First-principles data

* Th2BiN2 [I4/mmm], at a pressure of 1 GPa: r2SCAN lowest optical-branch frequency at the BZ center (negative for an imaginary mode) 54.63 cm-1
* Li4SrSe2I2 [P4/mmm]: PBE+D3 lowest optical-branch frequency at the BZ center (negative for an imaginary mode) 18.37 cm-1
* Tl2OsBr6 [Fm-3m], with the lattice vectors of K2OsBr6: PBEsol lowest optical-branch frequency at the BZ center (negative for an imaginary mode) -28.65 cm-1
* SrTiO3 [R3m]: PBE lowest optical-branch frequency at the BZ center (negative for an imaginary mode) 106.8 cm-1, one-third of the trace of the high-frequency dielectric tensor 5.897, long-wavelength refractive index n∞ averaged over polarisation directions 2.428, ne − no -0.062; vs measured: SrTiO3 (Pm-3m): refractive index = 2.409 (single crystal, at 589 nm, Verneuil boule); SrTiO3 (perovskite, Pm-3m): electronic permittivity = 5.2; SrTiO3 (phase not stated): size of the birefringence = 0.0024 (single crystal, fully 18O-substituted, approximate low-temperature maximum, under 1.40 kV/cm along [110], rotating analyzer)
* GeSi2 [P3m1], ε_[0001] = -3%, uniaxial: Tersoff (force field) lowest optical-branch frequency at the BZ center (negative for an imaginary mode) 101.1 cm-1
* thortveitite-type Mg2As2O7: PET-OMat-S (machine-learned potential) lowest optical-branch frequency at the BZ center (negative for an imaginary mode) -97.82 cm-1
* Co2Cu [I4/mcm]: EAM (force field) lowest optical-branch frequency at the BZ center (negative for an imaginary mode) -70.55 cm-1
* Ga2Al3P2As3 [R3m]: GFN1-xTB (tight binding) lowest optical-branch frequency at the BZ center (negative for an imaginary mode) 39.20 cm-1